Simulation summary

Compound & System & Theory & Remark & Closest Mo(ads)–Si(surf) contact [Å] & Shortest Mo_ads–Mo_surf distance [Å] & Mo–Br bond length in the adsorbate [Å] \\
\hline
MoBr adsorbed on (112)-oriented, Si-terminated tetragonal MoSi2 after prior adsorption of 12.1 O atoms/nm² & slab cell with a surface area of 1.24 nm² & rev-vdW-DF2 & the surface itself rearranges; the layer rearranges into a higher form than its reference, and a lower one may exist; the layer has a lower arrangement that the search missed; may include a further rebuilding of the surface & 2.49 & 2.60 & 2.46 \\